Simulation summary

At the r2SCAN level, an O atom (bonded to 2 In and 2 Zn; 3.43 Å from the defect) at interstitial H (charge +1; as a hydroxyl; nearest metals Zn at 2.4 Å, In at 2.6 Å, In at 2.7 Å, Ga at 2.9 Å and In at 3.4 Å) in InGaZnO4 in a low-density amorphous state at 5.53 g/cm³ (remark: not checked against measurements; a learned potential made the glass; includes a lasting rearrangement of the glass; without the cell's charged background, about 0.2 eV higher per unit of positive charge; with the core hole its sign may differ) shows an initial-state O 1s binding-energy shift (relative to its element's mean in the defect-free film) of 0.34 eV and an initial-state O 1s binding-energy shift (relative to the same atom without the defect) of -0.03 eV.